Simulation summary

We ran PBEsol+D3(BJ) on monoclinic ordered ZnS0.5Se0.5 in Pm, No. 6 (remark: doubtful: it includes the strain energy of another functional's geometry) and found that its heat of formation is -0.72 eV/atom.
We ran HSE12 on Cu2Al3 in P-3m1 (+1.6% uniaxial strain along [1-100]) and found that its theoretical E_gap is 0.00 eV.
When tetragonal NaCu2VTe4 in P-42m, No. 111 is calculated with HSE06, the mass density is 4.388 g/cm3, the ⟨dNN⟩ is 2.607 Å, the length of lattice vector a is 5.941 Å, the length of lattice vector c is 7.627 Å and the average nearest-neighbor distance at the 3-coordinate Te site is 2.554 Å.
When trigonal ordered CdS0.5Se0.5 in P3m1, No. 156 (+2.25% shear strain between [11-20] and [1-100]) is calculated with r²SCAN, the ⟨dNN⟩ is 2.584 Å, the minimum first-shell distance around S is 2.550 Å and the first-shell S bond distance (max.) is 2.578 Å.
When rhombohedral Fe6C3N2 in R-3m, No. 166 is calculated with r²SCAN (remark: doubtful: a missing or small moment may come from starting with too little spin, or none), the mass density is 6.665 g/cm3, the ⟨dNN⟩ is 1.829 Å, the length of lattice vector a is 3.170 Å, the length of lattice vector c is 34.29 Å and the mean distance between the Fe site and its first-shell neighbors is 1.838 Å.
When hexagonal CoNi3 in P-6m2, No. 187 (+1.5% biaxial strain in the (0001) plane, other dimensions held) is calculated with MEAM (force field), the E_strain is 7.032 meV atom⁻¹ and the ⟨σ∥⟩ (tension positive) is 6.559 GPa.
When Rb3NbO4 in I-42m is calculated with AM05, the average electron effective mass is 0.59 m_0.
When tetragonal Ba2IrRhTa2F2 in P-4m2, No. 115 is calculated with rev-vdW-DF2, the theoretical E_gap is 0.00 eV.
We ran r²SCAN on Y5Sc3Sb6As2 in R-3m and found that its average volume per atom is 27.1 Å^3/atom.
We ran r²SCAN on orthorhombic Ba4BiI5 in Immm, No. 71 (+2.25% shear strain between [010] and [001]) and found that its ⟨dNN⟩ is 3.487 Å, its minimum first-shell distance around Bi is 3.489 Å and its first-shell Bi bond distance (max.) is 3.593 Å.
We ran PET-OMat-S (machine-learned potential) on monoclinic In2GaP3 in C2/m, No. 12 and found that its heat of formation is -0.01 eV/atom.
We ran LDA on tetragonal MgLaAgSi2 in I-4m2, No. 119 and found that its average volume per atom is 19.2 Å^3/atom.